CdHg2ZnTe4 (space group I-4), (001) plane strained biaxially by +1.6%, remaining dimensions unchanged
functional: SOGGA
strain energy: 4.506 meV atom⁻¹
average in-plane normal stress (+ tensile, − compressive): 1.418 GPa

α-yttrium pyrosilicate, -1% uniaxial strain parallel to [001]
functional: DFT-r2SCAN
strain energy: 0.621 meV atom⁻¹
σ (uniaxial, tension positive): -1.656 GPa

K4HgP2 (space group R-3m), (11-20) biaxial strain, ε = +1%
functional: CHGNet 0.3.0 (machine-learned potential)
strain energy: 0.500 meV atom⁻¹
average in-plane normal stress (+ tensile, − compressive): 0.217 GPa

X2 phase YSO, (010) biaxial strain, ε = +1%
functional: DFT-r2SCAN
strain energy: 1.881 meV atom⁻¹
average in-plane normal stress (+ tensile, − compressive): 2.519 GPa

Cr3Si-type trimolybdenum silicide, -4.5% uniaxial strain parallel to [001]
functional: DFT-r2SCAN
strain energy: 46.49 meV atom⁻¹
σ (uniaxial, tension positive): -23.41 GPa

Sr2Zn4Ga3Sn (space group P-4m2), (110) biaxial strain, ε = +1.2%
functional: PET-OMat-S (machine-learned potential)
strain energy: 1.673 meV atom⁻¹
average in-plane normal stress (+ tensile, − compressive): 1.008 GPa

Cs3NbO4 (space group Imm2), (001) biaxial strain, ε = -1.5%
functional: vdW-DF
strain energy: 1.794 meV atom⁻¹
average in-plane normal stress (+ tensile, − compressive): -0.691 GPa

Cs2CaZn2S4 (space group C2/m), -1% uniaxial strain along [010]
functional: r2SCAN+D3(BJ)-ATM
strain energy: 0.523 meV atom⁻¹
σ (uniaxial, tension positive): -0.644 GPa

HgZn3STe3 (space group R3m), -0.75% biaxial strain in the (0001) plane
functional: PET-MAD-S 1.6 (machine-learned potential)
strain energy: 0.772 meV atom⁻¹
average in-plane normal stress (+ tensile, − compressive): -0.619 GPa

Ge2Si11C (space group Imm2), +1.6% biaxial strain in the (100) plane
functional: MACE-MPA-0 (machine-learned potential)
strain energy: 5.250 meV atom⁻¹
average in-plane normal stress (+ tensile, − compressive): 2.700 GPa

delafossite silver indium oxide (space group R-3m), shear strain of +2.4% between the [11-20] and [0001] directions
functional: SevenNet-l3i5 (machine-learned potential)
strain energy: 0.312 meV atom⁻¹
shear stress: 0.268 GPa

W2TiS5Te (space group Cm), (001) biaxial strain, ε = +1%
functional: rev-vdW-DF2
strain energy: 1.295 meV atom⁻¹
average in-plane normal stress (+ tensile, − compressive): 1.012 GPa